First-principles data

We ran SG4 on the (100) surface of SrAu2ZnSn [I-4m2] (11.0 Å film) and found that its D(E) averaged from about 0.2 eV below to about 0.2 eV above E_F is 0.465 states/eV per atom. When an indium atom occupying an iron lattice site (In_Fe) in trigonal barium calcium iron oxide (Ba3CaFe2O9) [P-3m1] (1-in-4 replacement) is calculated with DFT-PBEsol, the substitution energy is 2.3 eV. When the (11-20) face of trigonal lanthanum lutetium scandium oxide (La2LuScO6) [P3m1] (d_slab = 3.7 Å) is calculated with SOGGA, the E_vac − E_CBM is 1.3 eV. When S substituting for Se in MgCd3SeTe3 [Amm2] (1 in 4) is calculated with HSE12, the calculated maximum bandgap in the neighbourhood of the Fermi energy is 1.919 eV and the calculated E_gap (HOMO-LUMO) is 1.919 eV. We ran rVV10 on a sheet of InGa3Se4 [Cm] (2 layers) (remark: doubtful) and found that its E_vac − E_CBM is 4.8 eV. We ran PET-OMat-S (machine-learned potential) on a zirconium atom occupying a scandium lattice site (Zr_Sc) in monoclinic lithium scandium ruthenium oxide (LiSc2RuO6) [P2_1/c] (1-in-8 replacement) (remark: not the ground state) and found that its substitution energy is -0.9 eV. We ran r2SCAN+rVV10 on monoclinic Y2Cu2Ga intermetallic [C2/c] and found that its calculated band gap is 0.0 eV. We ran EAM (force field) on tetragonal Pt8Cu intermetallic [I4/mmm] and found that its bulk modulus is 280 GPa.